[DD-r2SCANH] C6Cl4S4 (P21/c), +2.4% uniaxial strain along [001], other dimensions held: theoretical band gap = 3.27 eV
[WC] tetragonal Mn2Fe3Pt2Ni3 (P4/mmm) (remark: doubtful: it includes the strain energy of another functional's geometry): formation energy = -0.10 eV per atom
[HSE06+D3(BJ)] triclinic C30H15IN9 (P1), at 4 GPa (remark: doubtful: a missing or small moment may come from starting with too little spin, or none): theoretical band gap = 0.00 eV
[HSE06+D3] In2TeSe (P3m1): theoretical smallest direct gap = 0.929 eV